Formula; System; Functional; Remark; Result
Hf₀.₅Zr₀.₅O₂ with the monoclinic P21/c structure, Dy acceptors on 12.5% of the cation sublattice, O-site vacancies (3.12%) providing charge compensation; fully relaxed Hf₁₄Zr₁₄Dy₄O₆₂ supercell, one special quasi-random structure; r2SCAN+rVV10; -; "β 98.8 deg; cell volume normalised by the number of cation sites 35.36 Å³"
P21/c ZrO₂ co-doped with 6.25% La and 3.12% Si on the cation sublattice, charge-compensated by vacancies on 1.56% of O sites; fully relaxed Zr₂₉La₂SiO₆₃ supercell, one special quasi-random structure; r2SCAN+rVV10; the monoclinic phase is strongly distorted; "β 98.8 deg; cell volume normalised by the number of cation sites 35.87 Å³"
ZrO₂ with the monoclinic P21/c structure, La acceptors on 18.8% of the cation sublattice, O-site vacancies (4.69%) providing charge compensation; fully relaxed Zr₂₆La₆O₆₁ supercell, one special quasi-random structure; r2SCAN+rVV10; -; "β 97.2 deg; cell volume normalised by the number of cation sites 36.96 Å³"
P21/c Hf₀.₅Zr₀.₅O₂ co-doped with 6.25% Al and 3.12% Si on the cation sublattice, charge-compensated by vacancies on 1.56% of O sites; fully relaxed Zr₁₅Hf₁₄Al₂SiO₆₃ supercell, one special quasi-random structure; r2SCAN+rVV10; -; "β 99.1 deg; cell volume normalised by the number of cation sites 34.37 Å³"
(Lu, Ta) co-doped monoclinic Hf₀.₅Zr₀.₅O₂ (P21/c) with 3.12% Lu and 3.12% Ta on the cation sites; fully relaxed Hf₁₅Zr₁₅LuTaO₆₄ supercell, one special quasi-random structure; r2SCAN+rVV10; -; "β 99.2 deg; cell volume normalised by the number of cation sites 34.63 Å³"
monoclinic (P21/c) Hf0.5Zr0.5O2 with Y on 12.5% of the cation sites and W on 6.25% of the cation sites; stress-free, one quasi-random Hf13Zr13Y4W2O64 cell; r2SCAN+rVV10; -; "β 99.0 deg; cell volume normalised by the number of cation sites 35.02 Å³"
(Al, V) co-doped monoclinic HfO₂ (P21/c) with 3.12% Al and 3.12% V on the cation sites; fully relaxed Hf₃₀AlVO₆₄ supercell, one special quasi-random structure; r2SCAN+rVV10; -; "β 99.0 deg; cell volume normalised by the number of cation sites 34.03 Å³"
Sn:HfO₂, monoclinic P21/c, with Sn on 3.12% of cation sites and uncompensated V_O on 1.56% of O sites; fully relaxed Hf₃₁SnO₆₃ supercell, one special quasi-random structure; r2SCAN+rVV10; -; "β 98.9 deg; cell volume normalised by the number of cation sites 34.18 Å³"
Te-substituted HfO₂ (monoclinic, P21/c) with a Te cation fraction of 6.25%; fully relaxed Hf₃₀Te₂O₆₄ supercell, one special quasi-random structure; r2SCAN+rVV10; -; "β 99.2 deg; cell volume normalised by the number of cation sites 34.70 Å³"
monoclinic (P21/c) ZrO2 with Sc on 18.8% of the cation sites and compensating vacancies on 4.69% of the O sites; stress-free, one quasi-random Zr26Sc6O61 cell; r2SCAN+rVV10; -; "β 99.4 deg; cell volume normalised by the number of cation sites 34.87 Å³"
(Ca, Mo) co-doped monoclinic ZrO₂ (P21/c) with 3.12% Ca and 3.12% Mo on the cation sites; fully relaxed Zr₃₀CaMoO₆₄ supercell, one special quasi-random structure; r2SCAN+rVV10; -; "β 99.1 deg; cell volume normalised by the number of cation sites 35.00 Å³"
(Y, Ta) co-doped monoclinic HfO₂ (P21/c) with 6.25% Y and 6.25% Ta on the cation sites; fully relaxed Hf₂₈Y₂Ta₂O₆₄ supercell, one special quasi-random structure; r2SCAN+rVV10; -; "β 99.2 deg; cell volume normalised by the number of cation sites 34.43 Å³"
Hf₀.₅Zr₀.₅O₂ with the monoclinic P21/c structure, Sc acceptors on 6.25% of the cation sublattice, O-site vacancies (1.56%) providing charge compensation; coherent with the (001) plane of the polar phase at -3% biaxial strain, in its own most stable orientation, one SQS supercell (Hf₁₅Zr₁₅Sc₂O₆₃); r2SCAN+rVV10; -; "β 97.6 deg; cell volume normalised by the number of cation sites 33.25 Å³; mean in-plane stress (tensile positive) -14.4 GPa"
monoclinic (P21/c) ZrO₂ with Y on 3.12% of cation sites and F on 1.56% of anion sites; fully relaxed Zr₃₁YO₆₃F supercell, one special quasi-random structure; r2SCAN+rVV10; -; "β 99.1 deg; cell volume normalised by the number of cation sites 35.26 Å³"
Ti-substituted ZrO₂ (monoclinic, P21/c) with a Ti cation fraction of 9.38%; fully relaxed Zr₂₉Ti₃O₆₄ supercell, one special quasi-random structure; r2SCAN+rVV10; -; "β 99.2 deg; cell volume normalised by the number of cation sites 34.57 Å³"
ZrO₂ with the monoclinic P21/c structure, Mg acceptors on 6.25% of the cation sublattice, O-site vacancies (3.12%) providing charge compensation; fully relaxed Zr₃₀Mg₂O₆₂ supercell, one special quasi-random structure; r2SCAN+rVV10; -; "β 99.2 deg; cell volume normalised by the number of cation sites 34.93 Å³"